InGaZnO₄ (amorphous), O atom (bonded to 2 In and 1 Ga; 2.85 Å from the defect) at an O vacancy holding one H (charge +1; as H on metal; the missing O was bonded to 1 In and 3 Ga; nearest metals Ga at 2.0 Å, Ga at 2.3 Å, Ga at 2.4 Å, In at 2.5 Å and Ga at 3.7 Å) by LAK on r²SCAN geometries (remark: such values missed their lab check; a learned potential made the glass) → nuclear quadrupole coupling constant C_Q of ¹⁷O 5.10 MHz